## Rh$_9$WTi$_2$ [#160], Ta in dilute solid solution
r²SCAN results
enthalpy of solution of Ta: -2.51 eV
tantalum solution energy E$_{sol}$ at saturation: 0.02 eV
Ta impurity relaxation volume Ω$_{rel}$: 1.9 Å3

## SmGaTe2 [P21/m]
r²SCAN results
atomic volume: 28.0 Å³/atom

## Zr$_3$HfN$_2$ [#164]
r²SCAN results
bulk modulus B: 163 GPa

## GaAg$_6$Mg$_2$ [#136]
r2SCAN+rVV10 results
E$_{form}$: -0.11 eV/atom

## tetragonal silicon(IV) sulfide
r2SCAN+rVV10 results
magnetic moment: 0.00 μ_B/atom

## Hg$_2$MgSe$_2$S [#36]
the study of doping limits (r2SCAN+rVV10, against HSE06's band edges) results
CBM energy minus n-type Fermi-level pinning energy: -0.45 eV
p-type dopability limit above the valence band edge: 0.22 eV

## cubic trizirconium tetranitride
r²SCAN results
calculated density: 7.04 g/cm^3
energy above the lowest-energy combination of other phases: 61 meV/atom
E$_{coh}$ per atom: 6.91 eV/atom
measured: density = 7.15 g/cm³ (cubic (c-Zr3N4))

## pyrochlore lanthanum stannate
HSE06 results
HSE06 Fermi surface complexity factor for electrons: 1
effective mass m* of electrons along the axis of smallest mass from the HSE06 hybrid functional: 0.36 m₀
HSE06 electron effective mass along the heaviest direction: 0.36 m₀
HSE06 minimum direct CB1–CB2 splitting near the CBM: 1.78 eV
assured electron Fermi-surface complexity factor N$_v$*K* at the HSE06 level: 1
assured HSE06 electron DOS effective mass: 0.35 m₀

## Ga$_2$Mg$_2$Se$_3$S$_2$ [#164], (0001) face
r2SCAN+rVV10 results
ionisation energy: 5.14 eV

## ScBiO$_4$ [#13], O vacancy
r2SCAN, against HSE06's band edges results
donor level below the CBM: 0.88 eV
acceptor level above the VBM: 2.46 eV

## FeCuO$_3$ [#148]
r2SCAN+U results
calculated density: 5.70 g/cm^3
energy above the lowest-energy combination of other phases: 32 meV/atom

## ZnBa$_2$As$_2$ [#72]
py-sc-fermi, on r2SCAN's energies with HSE06's band edges results
remark: for the dopant alone
E$_F$ − E$_{VBM}$ (T = 700 K): 0.25 eV
log10 valence-band hole density (cm⁻³, T = 700 K): 19.0

## Al$_3$Zr$_4$Ge [#25], (001) face, slab: large
r²SCAN results
H adsorption energy (r2SCAN): -0.63 eV

## Ti$_2$Eu$_3$O$_7$ [#139]
r²SCAN results
equilibrium crystal shape (ECS) elongation: 1
degree of flatness of the equilibrium particle shape: 1.13
surface area fraction of the dominant form on the equilibrium crystal shape: 36 %
average surface energy γ$_{avg}$ of the Wulff particle: 1.10 J m-2
formation energy of a 5 nm nanoparticle: -3.285 eV/atom
relative area of the {001} form in the equilibrium morphology: 35.5 %

## InZn$_3$AgS$_5$ [#20]
r²SCAN results
rigidity modulus: 25 GPa
E-modulus: 68 GPa

## Ta$_2$Ba$_3$O$_8$ [#166]
G0W0@r2SCAN results
one-shot GW band gap: 6.74 eV

## Co$_4$Mn$_3$Ge [#139], (100) face
r²SCAN results
specific surface energy: 2.20 J m-2

## SnZn$_{16}$Si$_7$O$_{40}$ [#8]
r²SCAN results
calculated electronic band gap: 2.53 eV

## Y17CrZr6O36 [P1]
r²SCAN results
E$_{form}$: -3.64 eV/atom

## Ni$_2$CeSi$_3$ [#139]
PBEsol results
rigidity modulus: 84 GPa
E-modulus: 211 GPa

## ZrV47N24 [Cm]
r²SCAN results
E$_{form}$: -1.09 eV/atom

## SnHf$_{15}$ [#187], non-spin-polarized
r²SCAN results
atomic volume: 22.2 Å³/atom

## ZrP (zirconium monophosphide) [#225], (100) face
r²SCAN results
r²SCAN adsorption energy E$_{ads}$ of molecularly adsorbed NH$_3$: -0.88 eV

## SrRh3P2 [C2/m], (001) surface
r²SCAN results
specific surface energy: 1.24 J m-2